Computed values

According to HSE, Fe on Ga's site next to P on N's site in wurtzite GaN (P63mc) (charge -1, spin 2, about Cs symmetry, nucleus: Ga with 3 N at 1.95 Å and 1 P at 2.20 Å, 3.75 Å from the atom with the most spin) has a quadrupole coupling eQVzz/h of ⁶⁹Ga of -11.2 MHz, a field-gradient asymmetry η of 0.24, a net spin on the atom (in its Voronoi cell) of 0.005 electrons, a net s spin on the atom (in its PAW sphere) of -0.002 electrons, a net p spin on the atom (in its PAW sphere) of -0.001 electrons and a net d spin on the atom (in its PAW sphere) of 0.002 electrons.

At the PBEsol on HSE06 geometries level, the S_O defect in β-Ga2O3 (charge +3, spin 1/2, on the O site with 3 Ga at a mean 1.91 Å, about C1 symmetry, nucleus: Ga with 5 O at 1.89 to 2.03 Å and 1 S at 2.51 Å, 2.51 Å from the atom with the most spin) (remark: this charge is never the stable one; the sign means little, as η is near 1) shows a quadrupole coupling eQVzz/h of ⁶⁹Ga of -9.72 MHz.